Simulation summary

Within LDA+SOC, MnPd4CuGa2 (P4/mmm) (at 6 GPa) is found to have an electronic DOS in a window of about ±0.4 eV centered on the Fermi energy of 0.421 states/eV per atom, a maximum site-projected spin moment of 3.488 μB and a maximum on-site orbital magnetic moment (absolute value) of 0.009 μB.
orthorhombic S3SeSn2 (Pmc2_1) was studied in LDA, where its electronic DOS in a window of about ±0.4 eV centered on the Fermi energy equals 0.121 states/eV per atom.
Within r2SCAN, HfZrCu2Ga2 (P-6m2) is found to have an electronic DOS in a window of about ±0.4 eV centered on the Fermi energy of 0.622 states/eV per atom.
trigonal HfS10Ti4 (P-3m1) was studied in LDA, where its electronic DOS in a window of about ±0.4 eV centered on the Fermi energy equals 0.243 states/eV per atom.
orthorhombic Co5Pt6 (Immm) was studied in TM, where its electronic DOS in a window of about ±0.4 eV centered on the Fermi energy equals 1.039 states/eV per atom, its spin polarization near the Fermi level equals -49.90 % and its maximum site-projected spin moment equals 2.034 μB.
Within r2SCAN, rhombohedral BaCa3Cu2Rh6 (R3m) is found to have an electronic DOS in a window of about ±0.4 eV centered on the Fermi energy of 0.879 states/eV per atom.
Within PBEsol, Chevrel-phase Mo6S8U (+3% equibiaxial strain in (10-10)) is found to have an electronic DOS in a window of about ±0.4 eV centered on the Fermi energy of 0.567 states/eV per atom, a spin polarization near the Fermi level of 69.46 %, an energy difference ΔE with respect to the unstrained lattice of 20.28 meV/atom and a mean in-plane stress σ∥ (positive = tensile) of 5.943 GPa.
orthorhombic IrO8PTl2 (Cmmm) was studied in LDA, where its electronic DOS in a window of about ±0.4 eV centered on the Fermi energy equals 0.344 states/eV per atom.